Crystal; Symmetry; Case; Functional; Remark; Result
AlN; -; (Li_Al–Hf_Al) defect complex, charge 0, spin 1/2, about C1 symmetry, nucleus: N with 4 Al at 1.88 to 1.90 Å, 2.91 Å from the atom with the most spin; DFT-HSE06; -; "principal ¹⁴N hyperfine value (smallest in size) 0.82 MHz; principal ¹⁴N hyperfine value (middle in size) 0.83 MHz; principal ¹⁴N hyperfine value (largest in size) 7.38 MHz; core-polarization part of the isotropic ¹⁴N hyperfine coupling -2.01 MHz"
interstitial H atom near the interface of an Al2O3 layer on Ge(001); -; 0.3 Å into the Ge from interface 2, the lower (001) face of Ge against Al2O3, bonded to 1 O at charge +1, bonded to 1 O at charge -1; HISS; "one site in one model; the H stays a proton, with its electrons on the stack's own atoms; its depth differs with its charge; the same calculation in HSE06 missed its lab check"; transition level above valence band of Ge (+1/-1) 0.60 eV
single Ta adatom on the Mo(211) surface; -; -; r2SCAN+rVV10; "this method missed its lab check on barriers; the program warned about an electronic state; the slab's magnetism may be an artefact"; barrier for exchange with a surface atom 1.334 eV
HfSSe (Se-Hf-S from the bottom) on SnS2 bilayer with the SnS2 layer on AbC and the HfSSe layer on CbA sites; -; stacking listed bottom to top, anions in uppercase, layers strained to a common in-plane lattice constant; DFT (LDA); not checked against measurements; "energy relative to AbC AcB stacking 60.99 meV per unit cell; interlayer spacing between the facing atomic planes 3.557 Å; electrostatic potential step (vacuum above minus below) -35.9 mV"
C; Fd-3m; Os_C center, charge +1, spin 1/2, about D2d symmetry, nucleus: C with 4 C at 1.54 to 1.56 Å, 2.97 Å from the atom with the most spin, mean of 4 alike; r2SCAN on HSE06 geometries; "another electronic state than HSE06's; in a test radical the isotropic part was over 25% off the all-electron value"; "isotropic ¹³C hyperfine coupling a -2.15 MHz; axial ¹³C hyperfine coupling b (A∥ = a + 2b) 0.55 MHz"
EI channel yielding rearranged C5HF6O2⁺ and neutral GaCl2 from gas-phase GaCl2(C5HF6O2), with 2 electrons outgoing; -; hfac: hexafluoroacetylacetonato; PBE0-D3(BJ)//ωB97X-D3(BJ); not checked against measurements; thermochemical threshold energy at 0 K 14.34 eV
amorphous phase of Ta3N5; -; reaction Ta-N + H2 → Ta-H + H-N of one molecule with one Ta-N bond, at one 2.2 Å bond selected for low transition-state and product energies, attacked Ta coordinated by 6 N, leaving N by 3 Ta, Ta–N–Ta angles of 94° and 172° to the breaking bond; r2SCAN+rVV10; "this method missed its lab check on reaction energies; a learned potential made the glass; other bonds change too; the search is unsure in glasses with a metal; the attacked bond doesn't fully break"; "free energy of reaction (each gas at 1 bar, 25 °C) 0.20 eV; free energy of reaction (each gas at 1 bar, 400 °C) 0.72 eV; free energy of reaction (each gas at 1 bar, 900 °C) 1.42 eV"
one additional Cl atom incorporated in an amorphous Ta50N32O18 matrix; -; average over simulation cells, lowest-energy site half occupied, in equilibrium with Cl2 treated as an ideal gas; RPBE on rescaled r2SCAN geometries; "not checked against measurements; a cell of the glass isn't fully settled; a most stable site has a host atom moved to another place, and a lower one may have been missed; a learned potential made the glass"; "log10 of the gas pressure in bar (25 °C) -22.6; log10 of the gas pressure in bar (100 °C) -16.2; log10 of the gas pressure in bar (400 °C) -5.0"
one Ag atom on free-standing pristine monolayer 1H-MoS2, at 2% biaxial tension; -; -; r2SCAN+rVV10; not checked against measurements; barrier to pass through the sheet from its deepest site 4.75 eV
gas-phase reaction Mo(N(CH3)2)4 + cyclo[NHSiH2NHSiH2] → Mo(NHSiH2NHSiH2N(CH3)2)(N(CH3)2)3; -; "second reactant: a molecular model of a silazane ring of two Si; surface modeled: silicon nitride"; r2SCAN-D4//ωB97X-D3(BJ); "not checked against measurements; a structure keeps a stray imaginary mode; part of the path wasn't followed, so the barrier may be higher; one step's saddle wasn't found in DFT"; transition-state enthalpy at 298 K (relative to the separated reactants, singlet path, step 1 of 2) -1.8 kJ/mol
complex of one oxygen vacancy and 2 fluorine atoms near the a-HfO2/a-Al2O3 interface; -; depth in a-Al2O3 = 0.1 Å, relative to interface 1; DFT-r2SCAN; "one site in one model; includes a wider rearrangement of the stack; involves a charge at which the stack's own anions bond to each other; its depth differs with its charge; the same calculation in HSE06 missed its lab check"; transition level above valence band of amorphous HfO2 (+2/0) 0.48 eV
TiN; Fm-3m; randomly placed F atoms on N sites, 2.9 per 100 lattice sites, or 6% of the N sites; DFT-PBEsol; -; "shortest distance from F to the nearest F 2.75 Å; shortest distance from F to the nearest N 2.87 Å; shortest distance from F to the nearest Ti 2.13 Å; shortest distance from N to the nearest N 2.89 Å; shortest distance from N to the nearest Ti 1.92 Å; shortest distance from Ti to the nearest Ti 2.74 Å"
In-Zn-O in the amorphous phase (In:Zn at. ratio 1:3); -; O atom (neighbours Zn at 1.90 Å (which has 4 O), In at 2.10 Å (5 O), In at 2.12 Å (6 O)), sample 5, generated by quenching, no defect introduced, smeared by 1 eV, energy axis anchored to the peak position measured for ZnO; r2SCAN with half a core hole; "not checked against measurements; a learned potential made the glass"; "peak cross-section of the O K-edge absorption (1st of 3 peaks) 0.92 Mb; peak cross-section of the O K-edge absorption (2nd of 3 peaks) 0.98 Mb; peak cross-section of the O K-edge absorption (3rd of 3 peaks) 0.59 Mb"
CF3C(O)2CC(CF3)O* → CF3C(O)CC(CF3)O* + O* on Ir(100); -; -; RPBE//rev-vdW-DF2; not checked against measurements; reaction energy (each species adsorbed separately) -0.59 eV
free-standing α-Al2O3(11-20) slab (corundum, R-3c) with 6 cation layers; -; indices referred to a 4.8 × 4.8 × 13.0 Å cell, 1 × (2 N substituting for 3 O) per 36 Å² surface cell on each side; r2SCAN on r2SCAN+rVV10 geometries; not checked against measurements; "surface energy (mean of both faces, relative to the crystal and free NH3 and H2O at 0 K) 4.61 J/m²; energy relative to the bulk α (corundum, R-3c) phase and free NH3 and H2O at 0 K 852.5 meV per cation; energy change from the bare film (per 3 O replaced by 2 N, taking up NH3 and giving off H2O, negative if favorable) 5.149 eV; magnitude of the difference between its faces' vacuum levels 0.00 eV"
monoclinic HfO2; -; (Li_i–In_Hf) defect complex, charge 0, atom: O with 2 Hf at 2.04 to 2.12 Å, 1 Li at 2.09 Å and 1 In at 2.17 Å, 2.1 Å from the defect; PBEsol ΔSCF on r2SCAN geometries; such values missed their lab check; "core-level O 1s binding-energy shift (relative to the same site in the perfect crystal) -0.18 eV; core-level O 1s binding-energy shift (relative to the mean over O's sites in the perfect crystal) -0.41 eV"
unsupported 5-cation-layer ZrO2 (111) slab cleaved from the monoclinic P21/c phase; -; εxx = εyy = -3%, clean slab; r2SCAN+rVV10; not checked against measurements; "surface stress along the cell's 7.11 Å edge (positive if tensile) 7.87 N/m; surface stress perpendicular to the cell's 7.11 Å edge (positive if tensile) 3.68 N/m"
the product complex of the gas-phase protolysis Ni(CH2CHCH2)Cp + H2O2 → Ni(OOH)Cp + CH3CHCH2; -; singlet; ωB97X-D3(BJ); -; "H-C distance (bond that the reaction forms) 1.10 Å; H-C Mayer bond order (bond that the reaction forms) 0.95"
bare β-Si3N4(0001); -; C atom (bonded to H and 2 C, and to Si of the surface) of intact adsorbed Pt(MeCp)Me3, coverage 0.67 per nm²; PBEsol ΔSCF on r2SCAN+rVV10 geometries; "not checked against measurements; the surface is metastable, as it has a lower form; partly dissociated, with a bond stretched by over 18%; at best metastable, as a reacted form is lower"; core-level C 1s binding-energy shift (relative to C bonded to H, 2 C and Pt in gaseous Pt(MeCp)Me3, 1.41, 1.43 and 2.33 Å from its heavy neighbours) -0.45 eV
Al3Ti; I4/mmm; Cl on Al's site near Al on Ti's site, D022 structure; LAK + defect scattering theory; not checked against measurements; residual resistivity in the dilute limit (averaged over directions) 40.7 μΩ cm per at.%
substitutional F at the O site in amorphous Ga2O3; -; O site, first coordination shell in the undefected structure: 3 Ga at 1.86, 1.89, 1.96 Å; DFT-r2SCAN; "a learned potential made the glass; not checked against measurements; one site in one model"; Fermi level, counted upwards from the conduction band minimum, at which the ion takes two electrons and parts into a neutral O vacancy and a distant ion (charge +1) 0.28 eV
amorphous In-Ga-Zn oxide (In:Ga:Zn = 2:3:1); -; metal with a share of the trapped electrons at an O vacancy (charge 0); LAK ΔSCF on r2SCAN geometries; "not checked against measurements; a learned potential made the glass; some sites may ionize in a larger cell; some sites include a lasting rearrangement of the glass"; core-level In 3d binding-energy shift (relative to its element's mean in the defect-free film, mean over the 5 sites where it's bonded to 5 O) -0.40 eV
amorphous oxide with a metal composition of In:Ga:Zn = 2:1:2; -; "O atom (bonded to 2 In, 1 Ga and 1 Zn; 3.95 Å from the defect) at an O vacancy (charge +2; the missing O was bonded to 2 In and 1 Zn; nearest metals In at 1.7 Å, In at 2.4 Å, Zn at 2.8 Å, Ga at 3.1 Å and Zn at 3.5 Å)"; DFT-r2SCAN; "not checked against measurements; a learned potential made the glass; without the cell's charged background, about 0.2 eV higher per unit of positive charge; with the core hole its sign may differ"; "initial-state O 1s binding-energy shift (relative to its element's mean in the defect-free film) 0.38 eV; initial-state O 1s binding-energy shift (relative to the same atom without the defect) -0.05 eV"
gas-phase oxidative addition Pt(acac)2 + CH3OH → PtH(CH3O)(acac)2; -; acac: acetylacetonate; PW6B95-D3(BJ)//ωB97X-D3(BJ); the same calculation in ωB97M-V missed its lab check on transition metals' reaction enthalpies; reaction enthalpy at 298 K 104.8 kJ/mol